formula & symmetry & measured & method & remark & bulk modulus B [GPa] \\
\hline
orthorhombic Ti$_{2}$Co$_{7}$ & Fmmm, No. 69 & - & r²SCAN & doubtful & 178 \\
monoclinic InGa$_{7}$P$_{5}$As$_{3}$ & Cm, No. 8 & - & GFN1-xTB (tight binding) & - & 66 \\
orthorhombic Cd$_{4}$ZrTiO$_{8}$ & P222$_{1}$, No. 17 & - & MACE-MPA-0 (machine-learned potential) & - & 126 \\
tetragonal Mn$_{2}$Co$_{3}$Ni$_{3}$ & P4mm, No. 99 & - & PBEsol & doubtful & 208 \\
cubic Ca$_{3}$AlO & Pm-3m, No. 221 & - & PET-OMat-S (machine-learned potential) & - & 50 \\
orthorhombic CaZnO$_{2}$ & Pnma, No. 62 & - & MACE-MPA-0 (machine-learned potential) & - & 98 \\
KRb5Br6 & Cm & - & PBEsol & - & 14 \\
rhombohedral YAu$_{4}$Zn$_{3}$ & R-3m, No. 166 & - & PET-MAD-S 1.6 (machine-learned potential) & - & 98 \\
rhombohedral NiAgCu$_{2}$ & R-3m, No. 166 & - & EAM (force field) & - & 115 \\
W & - & bulk modulus 300 GPa (bcc, single crystal, 298 K, derived from measured single-crystal elastic constants) & r²SCAN & - & 323 \\
CuInSn & P42/mmc & - & MACE-MPA-0 (machine-learned potential) & - & 57 \\
Ru2BiPb3 & C2/m & - & r²SCAN & - & 45 \\
monoclinic Ca$_{2}$ScAl$_{2}$Se$_{6}$ & C2, No. 5 & - & PBEsol & - & 52 \\
orthorhombic Sc$_{3}$Te & Cmcm, No. 63 & - & PBEsol & - & 71 \\
orthorhombic Ru$_{2}$Ni$_{3}$Pt$_{5}$Pd$_{2}$ & Imm2, No. 44 & - & PBEsol & - & 262 \\
Co3PdZr2Si4 & C222 & - & PBEsol & - & 193 \\
triclinic Ca$_{2}$MnN$_{3}$ & P-1, No. 2 & - & PET-OMat-S (machine-learned potential) & - & 99 \\
monoclinic CsRbAg$_{6}$Te$_{4}$ & C2/m, No. 12 & - & PBEsol & - & 12 \\
orthorhombic Hf$_{2}$Nb$_{2}$CN$_{2}$ & Imm2, No. 44 & - & PET-OMat-S (machine-learned potential) & - & 228 \\
Sr3Au6Zn3AlGa2 & F222 & - & PET-OMat-S (machine-learned potential) & - & 62 \\
tetragonal ZrMoN & P4/nmm, No. 129 & - & PBEsol & - & 263 \\
tetragonal V$_{4}$GaGe & P4/mmm, No. 123 & - & PET-OMat-S (machine-learned potential) & - & 165 \\
monoclinic Na$_{4}$AlGa$_{3}$P$_{4}$H$_{4}$ & Cm, No. 8 & - & PET-MAD-S 1.6+D3(BJ) (machine-learned potential) & - & 43 \\
tetragonal TaVW$_{4}$ & P4/mmm, No. 123 & - & PBEsol & - & 282 \\
TlLi$_2$AsSe$_4$ & No. 121 & - & SevenNet-0 (machine-learned potential) & doubtful: it relaxed to a cell whose proportions differ from the given one's by over 8% & 18 \\
tetragonal Zr$_{4}$FeCu$_{3}$ & P4/mmm, No. 123 & - & r²SCAN & doubtful & 123 \\
tetragonal Co$_{3}$Pt$_{4}$Cu & P4/mmm, No. 123 & - & MACE-MPA-0 (machine-learned potential) & - & 221 \\
Sc2InN3 & I4/mmm & - & r²SCAN & - & 202 \\
rhombohedral SrBi$_{2}$ZrO$_{6}$ & R3, No. 146 & - & SevenNet-l3i5 (machine-learned potential) & doubtful: the cell is unstable against strain in DFT & 78 \\
RbCuF3 & I4/mcm & - & PBEsol & - & 41 \\
monoclinic CsSnFBr$_{2}$ & P2$_{1}$/m, No. 11 & - & PBEsol & - & 15 \\
monoclinic ScWN$_{3}$ & P2$_{1}$/m, No. 11 & - & PBEsol & - & 140 \\